Calculations on a F_O center (site 4 of 8) in monoclinic calcium lanthanum titanium oxide (Ca3LaTi4O12) [No. 6] (1-in-24 replacement) with r²SCAN+D3(BJ)-ATM yield a N(E) within ~0.4 eV of EF of 0.279 states/eV per atom.